First-principles data

- the gas-phase ion-pair formation e⁻ + Mo(allyl)(CO)2 → Mo(allyl)(CO)⁻ + CO⁺ + e⁻: CCSD(T)//ωB97X-D3(BJ) (remark: not checked against measurements; some of this molecule's thresholds have a large triples correction; a ground state's spin is unsure) thermodynamic energy threshold E_thr at 0 K 14.68 eV
- gas-phase ion-pair formation e⁻ + La(OH)(OiPr)2 → La(OH)(OiPr)⁺ + OiPr⁻ + e⁻: ωB97M-V//ωB97X-D3(BJ) (remark: not checked against measurements) thermodynamic energy threshold E_thr at 0 K 7.77 eV
- gas-phase dissociative electron attachment e⁻ + Hf(OMe)4(thf) → Hf(OMe)4⁻ + THF, thf: tetrahydrofuran: ωB97M-V//ωB97X-D3(BJ) (remark: not checked against measurements) thermodynamic energy threshold E_thr at 0 K 1.37 eV
- gas-phase dissociative ionization e⁻ + ScEt3 → ScEt2⁺ (rearranged) + C2H5 + 2 e⁻: PBE0-D3(BJ)//ωB97X-D3(BJ) (remark: not checked against measurements) thermodynamic energy threshold E_thr at 0 K 8.03 eV
- gas-phase ion-pair formation e⁻ + Co(SiH3)(CO)4 → Co(SiH3)(CO)3⁻ (rearranged) + CO⁺ + e⁻: r2SCAN-D4//ωB97X-D3(BJ) (remark: not checked against measurements; the double hybrid and the other functionals disagree) thermodynamic energy threshold E_thr at 0 K 13.23 eV
- gas-phase dissociative electron attachment e⁻ + SiCl3(OSiMe3) → SiCl2(OSiMe3) + Cl⁻: CCSD(T)//ωB97X-D3(BJ) (remark: not checked against measurements) thermodynamic energy threshold E_thr at 0 K 1.32 eV
- gas-phase ion-pair formation e⁻ + SbCl2(NHtBu) → SbCl(NHtBu)⁺ + Cl⁻ + e⁻: r2SCAN-D4//ωB97X-D3(BJ) (remark: not checked against measurements) thermodynamic energy threshold E_thr at 0 K 6.66 eV
- the gas-phase dissociative electron attachment e⁻ + Ti(CH2Ph)Cl3 → Ti(CH2Ph)Cl2 + Cl⁻: ωB97M-V//ωB97X-D3(BJ) (remark: not checked against measurements) thermodynamic energy threshold E_thr at 0 K 0.13 eV